Computed values

With DFT-r2SCAN, we obtain for an O atom (bonded to 4 In; 3.77 Å from the defect) at interstitial H (charge -1; as H on metal; nearest metals In at 1.8 Å, In at 1.9 Å, In at 2.6 Å, Zn at 3.2 Å and In at 3.6 Å) in InGaZnO4 quenched into the amorphous state at 270 K ps⁻¹ (remark: not checked against measurements; a learned potential made the glass; usually not the lowest form at this charge; without the cell's charged background, about 0.2 eV higher per unit of positive charge; with the core hole its sign may differ) an initial-state O 1s binding-energy shift (relative to its element's mean in the defect-free film) of -0.35 eV and an initial-state O 1s binding-energy shift (relative to the same atom without the defect) of -0.10 eV.